Calculated properties

SrTaO3 (space group Pnma) / r2SCAN meta-GGA / shear modulus μ: 74.9 GPa / tensile modulus: 198 GPa / Poisson ratio: 0.32 / mass per unit volume: 8.06 g/cm3 / bulk modulus of elasticity: 182 GPa / universal elastic anisotropy index: 0.36
Ca3Ag2AuIn3 (space group P-62m) / r2SCAN meta-GGA / shear modulus μ: 17.0 GPa / tensile modulus: 46.1 GPa / Poisson ratio: 0.36 / mass per unit volume: 6.68 g/cm3 / bulk modulus of elasticity: 52.3 GPa / universal elastic anisotropy index: 5.6
Ca5PdIn4 (space group P4/mmm) / r2SCAN meta-GGA / shear modulus μ: 20.4 GPa / tensile modulus: 52.7 GPa / Poisson ratio: 0.29 / mass per unit volume: 4.75 g/cm3 / bulk modulus of elasticity: 41.6 GPa / universal elastic anisotropy index: 1.8
K2Pt(CN)6 (space group P-31m) / r2SCAN meta-GGA / shear modulus μ: 5.1 GPa / tensile modulus: 13.8 GPa / Poisson ratio: 0.36 / mass per unit volume: 2.23 g/cm3 / bulk modulus of elasticity: 15.7 GPa / universal elastic anisotropy index: 3.3
NbNiPt5 (space group P4/mmm) / r2SCAN meta-GGA / shear modulus μ: 96.0 GPa / tensile modulus: 253 GPa / Poisson ratio: 0.32 / mass per unit volume: 17.2 g/cm3 / bulk modulus of elasticity: 231 GPa / universal elastic anisotropy index: 0.67
Fe3Pt (space group Fm-3m) / r2SCAN meta-GGA / shear modulus μ: 78.1 GPa / tensile modulus: 207 GPa / Poisson ratio: 0.33 / mass per unit volume: 11.6 g/cm3 / bulk modulus of elasticity: 199 GPa / universal elastic anisotropy index: 0.88
TiTaMo6 (space group Amm2) / r2SCAN meta-GGA / shear modulus μ: 95.0 GPa / tensile modulus: 252 GPa / Poisson ratio: 0.33 / mass per unit volume: 10.5 g/cm3 / bulk modulus of elasticity: 244 GPa / universal elastic anisotropy index: 0.41
Sc2ZnGa (space group P4/mmm) / r2SCAN meta-GGA / shear modulus μ: 51.0 GPa / tensile modulus: 127 GPa / Poisson ratio: 0.25 / mass per unit volume: 5.05 g/cm3 / bulk modulus of elasticity: 84.2 GPa / universal elastic anisotropy index: 1.8
CuMnTe4O10 (space group P42/nbc) / r²SCAN+U / shear modulus μ: 29.4 GPa / tensile modulus: 74.8 GPa / Poisson ratio: 0.27 / mass per unit volume: 5.32 g/cm3 / bulk modulus of elasticity: 49.2 GPa / universal elastic anisotropy index: 1.7
CoIr3Ga4 (space group I4/mmm) / r2SCAN meta-GGA / shear modulus μ: 68.5 GPa / tensile modulus: 186 GPa / Poisson ratio: 0.36 / mass per unit volume: 14.1 g/cm3 / bulk modulus of elasticity: 222 GPa / universal elastic anisotropy index: 0.75
CaPdCuP2 (space group I-4m2) / r2SCAN meta-GGA / shear modulus μ: 54.2 GPa / tensile modulus: 140 GPa / Poisson ratio: 0.29 / mass per unit volume: 5.63 g/cm3 / bulk modulus of elasticity: 111 GPa / universal elastic anisotropy index: 0.41
Rb3FeS3 (space group P21/c) / r²SCAN+rVV10 / shear modulus μ: 9.5 GPa / tensile modulus: 24.7 GPa / Poisson ratio: 0.30 / mass per unit volume: 3.28 g/cm3 / bulk modulus of elasticity: 20.3 GPa / universal elastic anisotropy index: 0.52
Al2TeS2 (space group I41md) / r²SCAN+rVV10 / shear modulus μ: 24.0 GPa / tensile modulus: 57.9 GPa / Poisson ratio: 0.21 / mass per unit volume: 3.24 g/cm3 / bulk modulus of elasticity: 33.0 GPa / universal elastic anisotropy index: 0.18
Mg5Pt6Ga (space group Immm) / r2SCAN meta-GGA / shear modulus μ: 71.9 GPa / tensile modulus: 186 GPa / Poisson ratio: 0.29 / mass per unit volume: 12.3 g/cm3 / bulk modulus of elasticity: 148 GPa / universal elastic anisotropy index: 0.45
LaNiGeSi (space group Cmcm) / r2SCAN meta-GGA / shear modulus μ: 65.0 GPa / tensile modulus: 162 GPa / Poisson ratio: 0.25 / mass per unit volume: 6.67 g/cm3 / bulk modulus of elasticity: 107 GPa / universal elastic anisotropy index: 0.15
BaSr2Ca (space group Fm-3m) / r2SCAN meta-GGA / shear modulus μ: 8.0 GPa / tensile modulus: 19.7 GPa / Poisson ratio: 0.23 / mass per unit volume: 2.72 g/cm3 / bulk modulus of elasticity: 12.2 GPa / universal elastic anisotropy index: 2.7
Sr2Rh2Sn (space group C2/c) / r2SCAN meta-GGA / shear modulus μ: 29.2 GPa / tensile modulus: 76.4 GPa / Poisson ratio: 0.31 / mass per unit volume: 6.76 g/cm3 / bulk modulus of elasticity: 65.2 GPa / universal elastic anisotropy index: 0.25
La2ScPd4Ga3 (space group P-4m2) / r2SCAN meta-GGA / shear modulus μ: 20.0 GPa / tensile modulus: 56.2 GPa / Poisson ratio: 0.40 / mass per unit volume: 7.86 g/cm3 / bulk modulus of elasticity: 97.7 GPa / universal elastic anisotropy index: 0.37
Nb7Ru (space group I4/mmm) / r2SCAN meta-GGA / shear modulus μ: 61.9 GPa / tensile modulus: 168 GPa / Poisson ratio: 0.36 / mass per unit volume: 9.00 g/cm3 / bulk modulus of elasticity: 194 GPa / universal elastic anisotropy index: 0.53
YMnNi4 (space group F-43m) / r2SCAN meta-GGA / shear modulus μ: 59.4 GPa / tensile modulus: 157 GPa / Poisson ratio: 0.32 / mass per unit volume: 7.70 g/cm3 / bulk modulus of elasticity: 147 GPa / universal elastic anisotropy index: 0.09
CaFe2Si4O12 (space group C2) / r²SCAN+U / shear modulus μ: 68.2 GPa / tensile modulus: 172 GPa / Poisson ratio: 0.26 / mass per unit volume: 3.51 g/cm3 / bulk modulus of elasticity: 118 GPa / universal elastic anisotropy index: 0.23
NaCaLaF6 (space group P3) / r2SCAN meta-GGA / shear modulus μ: 39.8 GPa / tensile modulus: 102 GPa / Poisson ratio: 0.28 / mass per unit volume: 4.40 g/cm3 / bulk modulus of elasticity: 78.3 GPa / universal elastic anisotropy index: 0.06
Ni3Ga2 (space group R-3m) / r2SCAN meta-GGA / shear modulus μ: 57.8 GPa / tensile modulus: 157 GPa / Poisson ratio: 0.35 / mass per unit volume: 8.98 g/cm3 / bulk modulus of elasticity: 178 GPa / universal elastic anisotropy index: 5.7
Hf2ZnSb3 (space group P-4m2) / r2SCAN meta-GGA / shear modulus μ: 55.0 GPa / tensile modulus: 139 GPa / Poisson ratio: 0.26 / mass per unit volume: 9.86 g/cm3 / bulk modulus of elasticity: 97.4 GPa / universal elastic anisotropy index: 0.37
AlMoO4 (space group Cmmm) / r²SCAN+U / shear modulus μ: 130 GPa / tensile modulus: 331 GPa / Poisson ratio: 0.28 / mass per unit volume: 5.17 g/cm3 / bulk modulus of elasticity: 245 GPa / universal elastic anisotropy index: 1.2
SrMgNi(PO4)2 (space group P-1) / r²SCAN+U / shear modulus μ: 44.7 GPa / tensile modulus: 114 GPa / Poisson ratio: 0.27 / mass per unit volume: 3.94 g/cm3 / bulk modulus of elasticity: 72.8 GPa / universal elastic anisotropy index: 1.5
Y3TaO7 (space group Cmcm) / r2SCAN meta-GGA / shear modulus μ: 97.0 GPa / tensile modulus: 245 GPa / Poisson ratio: 0.26 / mass per unit volume: 6.41 g/cm3 / bulk modulus of elasticity: 172 GPa / universal elastic anisotropy index: 0.06
Ba2WO3F4 (space group Cc) / r2SCAN meta-GGA / shear modulus μ: 30.1 GPa / tensile modulus: 78.4 GPa / Poisson ratio: 0.30 / mass per unit volume: 6.15 g/cm3 / bulk modulus of elasticity: 63.8 GPa / universal elastic anisotropy index: 0.48
ZrTiGe (space group I4/mmm) / r2SCAN meta-GGA / shear modulus μ: 78.0 GPa / tensile modulus: 196 GPa / Poisson ratio: 0.25 / mass per unit volume: 6.41 g/cm3 / bulk modulus of elasticity: 132 GPa / universal elastic anisotropy index: 1.3
AuBi2 (space group Fm-3m) / r²SCAN+rVV10 / shear modulus μ: 5.8 GPa / tensile modulus: 16.9 GPa / Poisson ratio: 0.46 / mass per unit volume: 12 g/cm3 / bulk modulus of elasticity: 75.9 GPa / universal elastic anisotropy index: 12
H3B3O6 (space group Pnma) / r²SCAN+rVV10 / shear modulus μ: 9.6 GPa / tensile modulus: 25.4 GPa / Poisson ratio: 0.32 / mass per unit volume: 1.95 g/cm3 / bulk modulus of elasticity: 18.3 GPa / universal elastic anisotropy index: 11 [lab value: density = 1.784 g/cm³ (orthorhombic, single crystal)]
CrPd4PtP (space group P4/mmm) / r2SCAN meta-GGA / shear modulus μ: 67.4 GPa / tensile modulus: 180 GPa / Poisson ratio: 0.34 / mass per unit volume: 11.2 g/cm3 / bulk modulus of elasticity: 184 GPa / universal elastic anisotropy index: 0.66